Compound & Symmetry & Case & Method & Remark & Result \\
\hline
hydroxylated (1-102) surface of α-Al2O3, with 4.1 terminal and 4.1 bridging OH per square nanometre & - & ordered monolayer of the silanetriol C4H12O3Si (O-H* + R-Si(OH)3 → O-Si(OH)2R* + H2O, R = butyl), coverage 4.11 molecules nm⁻², 1 per surface cell & rev-vdW-DF2 & not checked against measurements; the silanes aren't cross-linked & reaction energy per molecule relative to the uncoated surface and gas-phase molecules (negative = favorable) -2.08 eV; reaction energy per unit area relative to the uncoated surface and gas-phase molecules (negative = favorable) -8.5 eV/nm² \\
H3O⁺-promoted hydrolysis of the Si–N bond of the Si3N4 model cluster Si(NH2)2(OH)-NHSiH3 in water & - & explicit solvation by 2 further H2O, 1 mol dm⁻³ etchant, by an associative mechanism & LC-ωPBE-D3(BJ)/SMD//B3LYP-D4 & this method missed its lab check; the change with temperature is unreliable; probably overstates the barrier, as another protonated group would leave first; ωB97M-V's Si-N barriers are far below those from measured etch rates & log10 of the Eyring rate constant per bond (s⁻¹) at 80 °C and 1 M etchant 4.6; log10 of the Eyring rate constant per bond (s⁻¹) at 160 °C and 1 M etchant 5.8 \\
gas-phase silylation ScCp2Cl + Si2H6 → Sc(SiH3)Cp2 + SiH3Cl & - & - & PW6B95-D3(BJ)//ωB97X-D3(BJ) & not checked against measurements; the saddle lies below the separated products & enthalpic barrier at 298 K from infinitely separated reactants along the singlet reaction path 81.0 kJ mol⁻¹ \\
gaseous RuF2 & - & name: ruthenium difluoride & binary-encounter-Bethe (BEB) theory on G0W0 levels//ωB97X-D3(BJ) & not checked against measurements & electron-impact ionization rate constant (Maxwellian EEDF, Te = 2 eV) 1.1e-16 m³/s; electron-impact ionization rate constant (Maxwellian EEDF, Te = 3 eV) 1.1e-15 m³/s; electron-impact ionization rate constant (Maxwellian EEDF, Te = 5 eV) 7.9e-15 m³/s; electron-impact ionization rate constant (Maxwellian EEDF, Te = 10 eV) 4.5e-14 m³/s \\
amorphous indium gallium oxide with an atomic In:Ga ratio of 1:5 & - & Ga atom (bonded to 4 O at 1.79 to 1.89 Å) (the lower in coupling of 2 such), defect-free, melt-quenched sample 6 & HSE06 on r2SCAN geometries & such values missed their lab check; a learned potential made the glass & ⁷¹Ga NMR quadrupolar coupling parameter C_Q -21.4 MHz \\
clean amorphous HfO2 surface & - & surface Hf atom (bonded to 5 O, and to O of the adsorbate; 1.9 Å below the adsorbate-free surface's top heavy atom) beside reacted MeOH (split into CH3O (on Hf) and H (on O)), surface concentration Γ = 0.84 nm⁻² & r2SCAN on r2SCAN+rVV10 geometries & one small patch, and a learned potential made the glass; other products may be lower & Bader atomic charge q(Hf) in the electronic ground state 2.59 e; atoms-in-molecules (AIM) charge on Hf with the core vacancy present and its charge counted 2.74 e \\
Si substituting for W in amorphous Ru46W28N26 & - & average over sites & PBEsol on r2SCAN geometries & not checked against measurements; a learned potential made the glass; only 2 sites gave a value & substitution energy with bulk Si and bulk W as reference states 0.30 eV \\
C & Fd-3m & beryllium–vacancy complex (BeC–VC), charge -3, spin 1/2, about Cs symmetry, nucleus: C with 4 C at 1.54 to 1.55 Å, 2.47 Å from the atom with the most spin, mean of 4 alike & r2SCAN on HSE06 geometries & - & net unpaired spin inside the atomic Voronoi polyhedron 0.020 electrons \\